Simulation summary

formula; space group; case; method; remark; result
BaSrPb; P4/nmm; on the lattice of BaCaPb; PBEsol; -; "GH 13.59 GPa; Young's modulus (Voigt–Reuss–Hill average) 35.63 GPa; elastic modulus C11 49.37 GPa; elastic modulus C12 14.96 GPa; elastic modulus C13 25.23 GPa; elastic modulus C33 57.52 GPa"
Na4ZnBi2; R-3m; -; HSE06; -; enthalpy of formation -0.34 eV atom⁻¹
ordered In0.625Ga0.25Sc0.125N; P3m1; -; AK13; -; electron band mass 0.19 mₑ
TaNb2Mo3; I4/mmm; I4/mmm order with 56% unlike pairs; r²SCAN+SOC; -; N(E) within ~0.4 eV of EF 0.694 states/eV per atom
HfMoNb; I4mm; -; HSE06; doubtful: it includes the strain energy of another functional's geometry; structural energy difference relative to the P4/nmm form -1.53 meV atom⁻¹
NbRu5NiAl5; I-4m2; -; SevenNet-l3i5 (machine-learned potential); -; "elastic modulus C44 67.20 GPa; Poisson's ratio (Hill) 0.356; polycrystalline P-wave velocity 6.147 km s⁻¹; isotropic aggregate VS 2.904 km s⁻¹; Debye temperature derived from elastic moduli 404.6 K"
trinickel silicide; Fm-3m; on the lattice of Mn3Si; HISS; -; net magnetic moment μ 0.47 μB per atom
Ru3Ni; I4/mmm; at 2 GPa; PBEsol; -; cell volume per atom 12.6 Å^3/atom